1. (201)-oriented Mg2MnNb2O8 surface in C2/c, No. 15: r²SCAN+U specific surface energy 1.1 J m⁻²
2. (101)-oriented LaCo3Si2 surface in Imma, No. 74, spin polarisation off: DFT-r2SCAN specific surface energy 1.8 J m⁻²
3. (11-20)-oriented Zn3Al2Te6 surface in R3, No. 146: r²SCAN+rVV10 specific surface energy 0.5 J m⁻²
4. Ho3AlC3 in Pnma, (100) surface: r²SCAN+D4 specific surface energy 1.3 J m⁻²
5. Ni2Mn3O8 in R-3m, (0001) surface: r²SCAN+U specific surface energy 0.9 J m⁻²
6. Hf3SiN2 in P63/mmc, (10-10) surface: DFT-PBEsol specific surface energy 1.9 J m⁻²
7. KMgAs in P4/nmm, (001) surface: r²SCAN+rVV10 specific surface energy 0.2 J m⁻²
8. (100)-oriented orthorhombic BiFeO3 surface: r²SCAN+U specific surface energy 0.8 J m⁻²
9. (211)-oriented cubic BaZrO3 surface: r²SCAN+rVV10 specific surface energy 1.6 J m⁻²
10. (201)-oriented Mn3Pd7 surface in C2/m, No. 12: DFT-r2SCAN specific surface energy 1.7 J m⁻²
11. (010)-oriented Mn2Pt5Ge surface in Pbam, No. 55: DFT-r2SCAN specific surface energy 1.6 J m⁻²
12. (20-1)-oriented Ta2NbTe6 surface in C2/m, No. 12: r²SCAN+D4 specific surface energy 0.2 J m⁻²